Computed values

formula  space group  system  functional  remark  energy of formation [eV]
SrSc2ZrO6  Pmc2_1, orthorhombic  neutral Sc_i center, 40-site supercell, all Δμ = 0 relative to the elemental phases  r²SCAN+rVV10  doubtful: it includes the strain energy of another functional's geometry  5.92
zinc germanium nitride (ZnGeN2)  P3m1, trigonal  neutral N_i center, 36-site supercell, all Δμ = 0 relative to the elemental phases  PET-OMat-S+D3(BJ) (machine-learned potential)  -  3.17
germanium monohydride (GeH)  -  neutral V_H center in a sheet, in the germanium-rich limit, using a cell of 36 atoms  rev-vdW-DF2  doubtful: it includes the strain energy of another functional's geometry  1.16
potassium tungstate (K2WO4)  C2/m, monoclinic  neutral V_W center, 28-site supercell, all Δμ = 0 relative to the elemental phases  PBEsol  -  16.31
Sc2SeTe2  P-6m2, hexagonal  neutral Sc_i center, 35-site supercell, all Δμ = 0 relative to the elemental phases  MACE-MPA-0 (machine-learned potential)  -  -1.40
GeSi2N4  Pm, monoclinic  neutral V_Si center (site 1 of 4), 28-site supercell, all Δμ = 0 relative to the elemental phases  PBEsol  doubtful: the run may have ended in a false, metastable or unconverged electronic or spin state  11.87
AlB2-type TiB2  P6/mmm  neutral Ti vacancy, 24-atom cell, B-rich  MACE-MPA-0 (machine-learned potential)  -  1.90
ordered LuSi2Ta0.5Nb0.5O8  P-4m2, tetragonal  neutral V_O center (site 1 of 4), 24-site supercell, all Δμ = 0 relative to the elemental phases  PBE  -  5.10
PbAl2S4  Cccm  neutral F interstitial, 28-atom cell, from the pure elements  SevenNet-l3i5 (machine-learned potential)  -  -2.25
Na6AuCuO4  Cmmm, orthorhombic  neutral V_Na center (site 2 of 4), 48-site supercell, all Δμ = 0 relative to the elemental phases  SevenNet-0 (machine-learned potential)  -  2.06
Ga2SeS  -  neutral Ga-on-Se antisite in a sheet, 32-atom cell, from the pure elements  MACE-MPA-0 (machine-learned potential)  -  2.55
ordered Ga0.2Al0.8P0.6As0.4  Cm, monoclinic  neutral P_As center (next to 1 Al and 3 Ga), 30-site supercell, all Δμ = 0 relative to the elemental phases  r²SCAN  doubtful: it includes the strain energy of another functional's geometry  -0.18